Calculated properties

Formula, Space group, Theory, Result, observed
LaMo2Re2Si2, "Cmmm, #65", r²SCAN, density ρ 9.98 g/cm³; formation energy ΔEcp relative to the most competing phases 73 meV atom⁻¹; E_coh 6.03 eV/atom; DOS at the Fermi level 0.43 per eV per atom, -
Cs2Sb, "I4/m, #87", r²SCAN+rVV10, density ρ 4.06 g/cm³; formation energy ΔEcp relative to the most competing phases 92 meV atom⁻¹; E_coh 1.98 eV/atom, -
MoBAs2O9, "P4cc, #103", r²SCAN+U, density ρ 4.17 g/cm³; formation energy ΔEcp relative to the most competing phases -15 meV atom⁻¹, -
molybdenite (molybdenum disulphide), "P63/mmc, #194", r²SCAN+rVV10, density ρ 4.90 g/cm³; formation energy ΔEcp relative to the most competing phases -259 meV atom⁻¹; E_coh 5.04 eV/atom, "density 5 g/cm³ (molybdenite), cohesive energy 1488.1 kJ/mol (molybdenite-2H, 298 K, enthalpy of atomisation from thermochemical data)"
WFe4Al3, I4/mmm, r²SCAN, density ρ 8.50 g/cm³; formation energy ΔEcp relative to the most competing phases 64 meV atom⁻¹; E_coh 4.82 eV/atom; DOS at the Fermi level 0.52 per eV per atom, -
CaCd(CO3)2, "R32, #155", r²SCAN, density ρ 3.75 g/cm³; formation energy ΔEcp relative to the most competing phases 26 meV atom⁻¹; E_coh 5.49 eV/atom, -
titanium trifluoride, "P63/mcm, #193", r²SCAN+rVV10, density ρ 3.37 g/cm³; formation energy ΔEcp relative to the most competing phases 237 meV atom⁻¹; E_coh 5.33 eV/atom, "TiF3 (R-3c): density 2.98 g/cm³, cohesive energy 5.36 eV per atom (heats of formation)"
Mn3Pd2F10, "P-421m, #113", r²SCAN+U, density ρ 4.66 g/cm³; formation energy ΔEcp relative to the most competing phases 19 meV atom⁻¹, -
simple hexagonal silicon, -, r²SCAN+rVV10, density ρ 3.14 g/cm³; E_coh 4.41 eV/atom; DOS at the Fermi level 0.351 per eV per atom, Si (Fd-3m): cohesive energy 456 kJ/mol (heat of atomization); Si (α): density 2.33 g/cm³ (298 K)
NbMoN2, P63/mmc, GGA-PBE, density ρ 8.57 g/cm³; formation energy ΔEcp relative to the most competing phases 26 meV atom⁻¹; E_coh 6.71 eV/atom; DOS at the Fermi level 0.31 per eV per atom, -
rubidium monoxide, "P-3m1, #164", r²SCAN+rVV10, density ρ 3.69 g/cm³; E_coh 2.56 eV/atom, "Rb2O (Fm-3m): density 4 g/cm³, cohesive energy 177.8 kcal/mol, or 2.57 eV per atom (atomization energy per formula unit)"
Cs7Ni2F11, "I4/mmm, #139", GGA-PBEsol, density ρ 5.13 g/cm³, -